optB88-vdW//rev-vdW-DF2 gives *SiH₂F₂ → *SiH₂F + *F over Ir(211) (remark: the same calculation in rev-vdW-DF2 missed its lab check; it probably has a faster way to split) an activation energy from the adsorbed reactant of 0.70 eV and a transition-state energy referenced to the vapour-phase reactant of 0.32 eV.
RPBE//rev-vdW-DF2 predicts that the elementary step MoO(OH)* + * → MoO* + OH* on Si-terminated Mo₃Si(110) has an activation energy from the adsorbed reactant of 0.76 eV.